Calculated properties

According to HSE06 (relaxed in HSE06), interstitial O in amorphous InGaZnO4 of low density (5.53 g/cm³) (mean over sites) (remark: a learned potential made the glass; not checked against measurements, and a related check on crystals missed; the RPA puts such levels lower in energy) has a (0/2-) defect level below the bottom of the conduction band of 1.13 eV.